Task: estimate the r²SCAN result for NpOS in No. 129.
Answer: net moment 1.00 μB/atom